{"formula": "HfFe6Ga6", "sg": "C2/m", "xc": "r2SCAN", "magnetic moment per atom [μB/atom]": 1.04}
{"formula": "LuAgSn", "sg": "P-62m", "xc": "r2SCAN", "magnetic moment per atom [μB/atom]": 0.00}
{"formula": "H3Cl3O2", "sg": "Cm", "xc": "r2SCAN+D4", "magnetic moment per atom [μB/atom]": 0.00}
{"formula": "Zr2CrAg3", "sg": "Cm", "xc": "PBE", "magnetic moment per atom [μB/atom]": 0.00}